With B3LYP-D4/C-PCM with no outer waters, we obtain for aqueous-phase [In(C₂H₆O₇P₂)(H₂O)₄]+ (octahedral, singlet, ligand bound by 2 phosphoryl O, protonated at alcohol O and phosphoryl O ×2; ligand, in any protonation state: 1-hydroxyethane-1,1-diphosphonate) a largest harmonic wavenumber of 3788 cm-1.
Calculations on the ligand exchange [Ni(H₂O)₆]²⁺ + C₃H₅NO₂S²⁻ ⇄ [Ni(C₃H₅NO₂S)(H₂O)₃]⁰ + 3 H₂O in aqueous medium (ligand, in any protonation state: L-cysteinate) with ωB97M-V/C-PCM//B3LYP-D4 with no outer waters (remark: the same calculation in ωB97M-V/SMD missed its lab check) yield a base-10 logarithm of the binding constant K at 25 °C of 31.6.
Calculations on gaseous TiF4(OH2) (name: aquatetrafluorotitanium) with ωB97X-D3(BJ) yield a largest ∠F–Ti–O of 175 °.
With RPBE-D3//r2SCAN+rVV10, we obtain for HF on an unpassivated rutile TiO₂(110) surface (coverage 0.87 per nm², reacted: split into F (on Ti) and H (on O), 1 F-H bond opened) (remark: not checked against measurements; depends on the slab's thickness) an E_ads for reactive adsorption from the gas phase (negative if exothermic) of -1.35 eV.
Calculations on Agᵢ in bixbyite In₂O₃ with r2SCAN with HSE06 band edges (remark: a lower state may be missing; less sure for a partly filled d or f shell; the host's gap may be too narrow) yield a (2+/+) defect level above the top of the valence band of 0.89 eV and a (2+/+) defect level below the bottom of the conduction band of 1.72 eV.
Calculations on gaseous AlI (name: aluminium monoiodide) with PBE0-D3(BJ)//ωB97X-D3(BJ) yield a vertical ionisation energy (VIE) of 8.65 eV and a first adiabatic ionization energy of 8.63 eV.
Calculations on the cyclo[CH(SiCl₃)CHCHCHCH](ad) → C5H5(ad) + SiCl₃(ad) step on the Si termination of hexagonal MoSi₂(10-11) with optB88-vdW//rev-vdW-DF2 (remark: the same calculation in rev-vdW-DF2 missed its lab check) yield a forward barrier Ea,fwd, referenced to the adsorbed reactant of 1.82 eV and a TS energy vs. gas-phase reactant of 0.38 eV.
Calculations on a substrate-free film of 5 cation layers cut parallel to (11-20) from a wurtzite-type AlN crystal (P63mc) (bare) with PBEsol on r2SCAN+rVV10 geometries (remark: not checked against measurements) yield a surface energy (mean of both faces) of 2.45 J/m^2, an E_rel (ref. bulk WZ, P63mc) of 816.4 meV per cation and an absolute difference in E_vac between the top and bottom surfaces of 0.00 eV.
Calculations on the gas-phase dissociative ionization e⁻ + ZrF4(NHMe2) → ZrF4⁺ + HNMe2 + 2 e⁻ with PBE0-D3(BJ)//ωB97X-D3(BJ) (remark: not checked against measurements) yield a thermodynamic threshold energy at 0 K of 14.73 eV.
With PBEsol on HSE06 geometries, we obtain for Va_Ge–Va_Si in zinc-blende SiGe (an ordered alloy, charge -2, spin 1, about Cs symmetry) (remark: not a gapped ground state in this method) a spin population summed over all Ge atoms of 1.13 electrons and a spin population summed over all Si atoms of 0.87 electrons.
With rev-vdW-DF2, we obtain for iPr-amd adsorbed on Si-terminated CoSi2(111) (iPr-amd: N,N'-diisopropylacetamidinate) a d_min(N–Si), adsorbate N to surface Si of 1.89 angstrom, a d_min(N–Co), adsorbate N to surface Co of 2.10 angstrom, a maximum C–C bond distance in the adsorbate of 1.53 angstrom and a longest C-N bond length in the adsorbate of 1.53 angstrom.
Calculations on the gas-phase reaction SnCl4 + HF → SnFCl3 + HCl with PBE0-D3(BJ) (remark: not checked against measurements; the barrier from the reactants' complex may be much higher) yield an enthalpy of activation at 298 K (one step, relative to separated reactants) of 55.5 kJ mol⁻¹ and an entropy change from separated reactants to the transition state of one step (298 K, 1 bar) of -128 J/(mol K).
Calculations on MoOF4 adsorbed on a full inhibitor layer of acetylacetone (enol) (bound by Hacac → C5H7O2* + ½ H2; 2.7 per nm²), less one molecule per cell, on bare W(110) (1.48 nm² cell) with rev-vdW-DF2//r2SCAN+rVV10 (remark: not checked against measurements; its electronic state is in doubt) yield a molecular E_ads, negative for exothermic adsorption of -3.96 eV.
Calculations on the addition VOCl₃(g) + SiH₄(g) → VH(SiH₃O)Cl₃(g) with transition-state theory with Eckart tunneling on PW6B95-D3(BJ)//ωB97X-D3(BJ) (remark: not checked against measurements; may be far slower at low pressure) yield a log10 rate constant (cm3 molecule-1 s-1, 100 °C, high-P limit) of -27.2, a log10 rate constant (cm3 molecule-1 s-1, 200 °C, high-P limit) of -24.2, a log10 rate constant (cm3 molecule-1 s-1, 300 °C, high-P limit) of -22.3 and a log10 rate constant (cm3 molecule-1 s-1, 400 °C, high-P limit) of -20.8.
Calculations on the gas-phase reaction WOF4 + NH3 → WOF3(NH2) + HF with transition-state theory on ωB97M(2)//PBE0-D3(BJ) (remark: not checked against measurements; the barrier from the reactants' complex may be much higher) yield a log10 of the reaction frequency per molecule (s⁻¹) in 100 Pa of co-reactant at 200 °C of -5.5, a log10 of the reaction frequency per molecule (s⁻¹) in 100 Pa of co-reactant at 300 °C of -4.0 and a log10 of the reaction frequency per molecule (s⁻¹) in 100 Pa of co-reactant at 400 °C of -3.0.
Calculations on a Ga atom (bonded to 3 N at 1.98 to 2.01 Å and 1 Si at 2.52 Å; 0.0 Å from the defect's centre; 0.5 Å into the GaN from the interface at the Ga face (0001) of GaN) at a Ga dangling bond (backed by three N) (charge -1; 0.5 Å into the GaN from the interface at the Ga face (0001) of GaN) in a stack of Si3N4 on the polar faces of GaN with PBEsol ΔSCF on HSE06 geometries (remark: atoms' shifts narrowly missed their lab check; one small model of the interface; the defect has rebonded away from its first site) yield a defect-induced shift in the Ga 2p binding energy of the same atom of -0.41 eV, a Ga 2p ΔBE, initial-state part (with defect minus without, same atom) of -0.29 eV and a final-state component of the Ga 2p CLS vs. the same atom in the defect-free cell of -0.12 eV.
With a mean-field microkinetic model on rev-vdW-DF2 (worse than guessing on published processes), we obtain for thermal ALD of NiSi2 on Si-terminated NiSi2(111) from Ni(tmeda)Cl2, then Si2H6 (doses: 10 Pa for 2 s then 100 Pa for 10 s, with 5 s purges, tmeda: tetramethylethylenediamine) (remark: this model missed its lab check; growth from the precursor alone may be false; the model has no sink for the precursor's carbon, so any that stays limits growth; no sign that the precursor is stable; some by-products' volatility is assumed; saturation is unsure, as dense layers rebuild the surface; a dose's limit may be the assumed depth at some temperatures) a highest temperature of the ALD window, scanned from 50 to 400 °C of 400 °C.
Calculations on the isolated neutral Mg–Sb diatomic system (lowest electronic state found, classical scattering by the repulsive part of the potential, Sb striking Mg at rest, by laboratory energy) with scalar-relativistic r2SCAN (remark: not checked against measurements) yield an elastic stopping cross section at 601 eV of 633 eV Å², an elastic stopping cross section at 1803 eV of 1140 eV Å² and an elastic stopping cross section at 6010 eV of 1900 eV Å².
Calculations on the gas-phase reaction RuF3 + NH3 → RuF2(NH2) + HF with PBE0-D3(BJ) (remark: not checked against measurements; a ground state's spin is unsure) yield a reaction enthalpy ΔHr at T = 298 K of -15.5 kJ mol⁻¹ and a ΔS(298 K, 1 bar) for the reaction of -22 J/(mol K).
With GGA-PBEsol, we obtain for the bcc Mo(110) / B32 LiAl(110) junction (listed from the bottom up, matched at 4:1 surface cells, strained by up to 0.3%, close-packed rows parallel) (remark: the same calculation in r2SCAN missed its lab check; an idealized interface) a work of adhesion between the lower Mo and the upper LiAl of 3.42 J/m^2.
Calculations on Y,Ga-codoped polar orthorhombic (Pca2_1) ZrO₂ with Y on 3.12% and Ga on 3.12% of the cation sites and compensating vacancies on 1.56% of the O sites (stress-free, one quasi-random Zr30YGaO63 cell, lowest unconstrained path found for polarization reversal in 32 formula units) with GGA-PBEsol (remark: not checked against measurements; its saddle is one of uniform reversal) yield a polarization reversal barrier of 23.4 meV per formula unit.
Calculations on Va_Al in Al₄Ca (space group No. 139) (the 4e Al site) with PBEsol + defect scattering theory (remark: not checked against measurements) yield a Tr(Δρ0)/(3c) (c → 0) of 13.4 μΩ cm per at.%.
Calculations on the gas-phase reaction cymene → cyclo[C(CH3)CHCHC(CHCH3)CHCH] + CH3 (cymene: p-cymene) with a collision-limit estimate on PBE0-D3(BJ) with Lindemann falloff (remark: not checked against measurements) yield a log10 of the upper-bound rate coefficient in s⁻¹ (300 °C, 100 Pa N₂ buffer gas) of -8.7.
With HSE06 on r2SCAN geometries, we obtain for an O atom (bonded to 2 In and 1 Zn; 2.52 Å from the defect) at an O vacancy holding two H (charge 0; as two H on metals; the missing O was bonded to 2 In and 1 Ga; nearest metals Ga at 1.7 Å, In at 2.0 Å, In at 2.4 Å, Ga at 3.3 Å and Zn at 3.8 Å) in amorphous InGaZnO4 of low density (4.75 g/cm³) (remark: such values missed their lab check; a learned potential made the glass) a C_Q(¹⁷O) of 5.56 MHz.
Calculations on RhBi₃ (space group No. 62) (r2SCAN structure, axes b < a < c) with PBEsol + Boltzmann transport with a constant relaxation time (remark: the same calculation in r2SCAN missed its lab check on Hall coefficients for a constant mean free path; without dispersion, so weakly bound layers or chains may lie too far apart; the mean Hall coefficient's sign depends on the scattering that is assumed; so anisotropic that a polycrystal's value can lie far from the mean) yield an ordinary RH (B ∥ a, B → 0, 295 K) of -1.91 ×10⁻¹⁰ m³/C, an ordinary Hall coefficient R0 at 295 K in a weak field parallel to b (negative for electron-like carriers) of 0.775 ×10⁻¹⁰ m³/C, a low-field ordinary RH (295 K, H ∥ c) of 1.96 ×10⁻¹⁰ m³/C and a low-field ordinary Hall constant at 295 K, averaged over field directions (positive if hole-like) of 0.275 ×10⁻¹⁰ m³/C.
Calculations on the protonolysis reaction Rh(CH₂CHCH₂)₃(g) + N₂H₄(g) → Rh(CH₂CHCH₂)₂(NH₂NH)(g) + CH₃CHCH₂(g) with transition-state theory with Eckart tunneling on PBE0-D3(BJ)//ωB97X-D3(BJ) (remark: the same calculation in ωB97M-V missed its lab check on rates) yield a log10 rate constant (cm3 molecule-1 s-1, 100 °C, high-P limit) of -22.7, a log10 rate constant (cm3 molecule-1 s-1, 200 °C, high-P limit) of -21.1, a log10 rate constant (cm3 molecule-1 s-1, 300 °C, high-P limit) of -20.0 and a log10 rate constant (cm3 molecule-1 s-1, 400 °C, high-P limit) of -19.2.
Calculations on O at the coincidence-site interface formed by Rh(111) and wurtzite-type AlN(000-1) with N termination (one solute atom per 0.75 nm², matched at 4:3 surface cells, rotated by 30°, AlN strained by -0.1% and -0.1%) with r2SCAN meta-GGA (remark: not checked against measurements; an idealized interface, with no sites tried inside the AlN) yield a solute trapping energy at the most stable trap site relative to an interstitial site in bulk Rh, negative if trapped of -1.32 eV.
With PBE0-D3(BJ)//ωB97X-D3(BJ), we obtain for the gas-phase dissociative electron attachment e⁻ + WF4(OH) → WF3(OH) + F⁻ (remark: not checked against measurements) a thermodynamic threshold energy at 0 K of 1.65 eV.
Calculations on the reaction SiH2(g) + Cl* → SiH2Cl* (insertion in a surface bond) at a surface Si atom that is rebonded to a step on Cl-passivated Si(001)-(2×1) with rebonded SB step edges (4.73 nm² cell) with r2SCAN+rVV10 (remark: not checked against measurements; a higher saddle may lie on the way; other bonds change too; the product isn't quite the equation's) yield an Ea,rev of 0.65 eV.
Calculations on a metal with a share of the trapped electrons at an O vacancy (charge 0) in amorphous InGaZnO_x (In/Ga/Zn molar ratio 10/1/1) with HSE06 on r2SCAN geometries (remark: such values missed their lab check, which had only other elements; a learned potential made the glass; most sites may ionize in a larger cell; some sites include a lasting rearrangement of the glass) yield an unsigned ¹¹⁵In QCC (C_Q), avg. of 27 In sites of 192 MHz, a ¹¹⁵In C_Q magnitude (min. of 27 In sites) of 71 MHz, a largest ¹¹⁵In NMR quadrupolar coupling magnitude C_Q among 27 sites where the atom in question is indium of 371 MHz, a spread (1 s.d.) in the absolute value of the nuclear quadrupole coupling constant C_Q of ¹¹⁵In among 27 sites where the atom is indium of 70 MHz, an absolute value of C_Q(¹¹⁵In), averaged over the 3 sites with 3-fold oxygen coordination of 261 MHz and an absolute value of C_Q(¹¹⁵In), averaged over the 15 sites with 4-fold oxygen coordination of 191 MHz.
Calculations on Ni₂GeP (space group No. 57) (r2SCAN structure, axes c < b < a) with r2SCAN + Boltzmann transport with a constant relaxation time (remark: this method missed its lab check on Hall coefficients for a constant mean free path) yield an ordinary RH (B ∥ a, B → 0, 295 K) of 1.07 ×10⁻¹⁰ m³/C, an ordinary Hall coefficient R0 at 295 K in a weak field parallel to b (negative for electron-like carriers) of 0.230 ×10⁻¹⁰ m³/C, a low-field ordinary RH (295 K, H ∥ c) of -1.23 ×10⁻¹⁰ m³/C and a low-field ordinary Hall constant at 295 K, averaged over field directions (positive if hole-like) of 0.023 ×10⁻¹⁰ m³/C.
Calculations on the intermediate in the aqueous cleavage of the B-O bond of BF2-OSi(OH)3 (a cluster model of borosilicate glass) by HF (3 further explicit waters, etchant at 1 mol/L, associative path; at this point: adduct) with ωB97M-V/SMD//B3LYP-D4 yield a Wiberg bond order (WBO) of the boron–oxygen bond to the leaving group of 0.79, a partial charge on the central B from IAO population analysis of 1.07 e and a leaving-oxygen IAO charge of -0.92 e.